crystal & case & method & remark & transition level above valence band of amorphous Si3N4 (+1/-1) [eV] & transition level above valence band of amorphous Si3N4 (-1/-3) [eV] \\
\hline
dangling bond on a Si atom bonded to three N, with S added, near the interface of SiO₂ on Si₃N₄ & 6.8 Å deep in a-Si₃N₄, measured from interface 1 & TASK & one site in one model; a lower structure may be missing; the passivant also bonds to other atoms; the same calculation in HSE06 missed its lab check & 1.79 & 2.47 \\